hybrid DFT (HSE06) run on W2B (tungsten hemiboride) (space group I4/mcm, no. 140), uniaxial strain ε = +1.5% along [100] finished: wavenumber of the lowest-lying optical phonon at the Brillouin zone centre (negative if imaginary) = -82.28 cm⁻¹
rigid-ion Morse (force field) run on Ca4Zr3O10 (space group I4/mmm, no. 139) finished: wavenumber of the lowest-lying optical phonon at the Brillouin zone centre (negative if imaginary) = -97.82 cm⁻¹
DFT (r2SCAN) run on BeCd2Zn2Te5 (space group R3m, no. 160) finished: wavenumber of the lowest-lying optical phonon at the Brillouin zone centre (negative if imaginary) = 23.25 cm⁻¹
WC run on KCd2InSe4 (space group I-42m), +3% biaxial strain in the (001) plane (remark: doubtful: it relaxed to a cell whose proportions differ from the given one's by over 8%) finished: wavenumber of the lowest-lying optical phonon at the Brillouin zone centre (negative if imaginary) = 35.46 cm⁻¹
DFT (PBEsol) run on ZnHg4SSe4 (space group Imm2, no. 44) finished: wavenumber of the lowest-lying optical phonon at the Brillouin zone centre (negative if imaginary) = 15.28 cm⁻¹
DFT (PBEsol) run on CsNa2Bi (space group Pmmn, no. 59), 1.5 GPa (remark: doubtful: the result may have an error that comes from the set-up or the analysis) finished: wavenumber of the lowest-lying optical phonon at the Brillouin zone centre (negative if imaginary) = 34.27 cm⁻¹
DFT (PBEsol) run on A15 trivanadium silicide (space group Pm-3n, no. 223), uniaxial strain ε = -2% along [110] finished: wavenumber of the lowest-lying optical phonon at the Brillouin zone centre (negative if imaginary) = 135.5 cm⁻¹
MACE-MPA-0 (machine-learned potential) run on Mg2ScCu3 (space group P4/mmm, no. 123) finished: wavenumber of the lowest-lying optical phonon at the Brillouin zone centre (negative if imaginary) = 93.05 cm⁻¹
DFT (PBEsol) run on HgCdSe2 (space group Pmc21, no. 26) finished: wavenumber of the lowest-lying optical phonon at the Brillouin zone centre (negative if imaginary) = 20.92 cm⁻¹
DFT (PBEsol) run on In3Al2N4As (space group R3m, no. 160), under biaxial strain of -2% in the (10-10) plane finished: wavenumber of the lowest-lying optical phonon at the Brillouin zone centre (negative if imaginary) = 38.65 cm⁻¹
SG4 run on AgAlCl4 (silver tetrachloroaluminate) (space group I-4, no. 82) finished: wavenumber of the lowest-lying optical phonon at the Brillouin zone centre (negative if imaginary) = 28.82 cm⁻¹, average ε∞ = 2.576, directionally averaged long-wavelength refractive index = 1.605, optical birefringence (extraordinary minus ordinary) = 0.019
N12 run on CdZn3Se2Te2 (space group R3m, no. 160) finished: wavenumber of the lowest-lying optical phonon at the Brillouin zone centre (negative if imaginary) = 27.24 cm⁻¹
DFT (r2SCAN) run on NaAl2S3I (space group Cm, no. 8), under biaxial strain of -0.75% in the (001) plane finished: wavenumber of the lowest-lying optical phonon at the Brillouin zone centre (negative if imaginary) = 39.46 cm⁻¹, average ε∞ = 3.719, directionally averaged long-wavelength refractive index = 1.928
DFT (r2SCAN) run on Hf2Ir (space group I4/mmm) finished: wavenumber of the lowest-lying optical phonon at the Brillouin zone centre (negative if imaginary) = 112.7 cm⁻¹, phonon contribution to the basal-plane electrical resistivity at 300 K = 18.86 μΩ-cm, phonon-induced electrical resistivity in the c direction at 300 K = 17.76 μΩ-cm, electronic MFP λe (T = 300 K) = 9.299 nm
DFT (r2SCAN) run on Pt2AgGa (space group I4/mmm) finished: wavenumber of the lowest-lying optical phonon at the Brillouin zone centre (negative if imaginary) = 92.40 cm⁻¹
HSE06+D3(BJ) run on AsOF (space group Pna21, no. 33) finished: wavenumber of the lowest-lying optical phonon at the Brillouin zone centre (negative if imaginary) = 49.91 cm⁻¹